formula  case  method  remark  C_Q (e²qQ/h) of ¹⁷O [MHz]
a-InGaZnO$_{4}$ (low density, 5.53 g/cc)  O atom (bonded to 2 In, 1 Ga and 1 Zn; 2.27 Å from the defect) at interstitial H (charge -1; as a hydroxyl; nearest metals Zn at 2.4 Å, Ga at 2.5 Å, In at 2.5 Å, In at 2.8 Å and Ga at 3.2 Å)  HSE06 on r2SCAN geometries  such values missed their lab check; a learned potential made the glass; metals trap two of the electrons, and in HSE06 such forms are almost never as stable as charge +1; includes a lasting rearrangement of the glass  3.52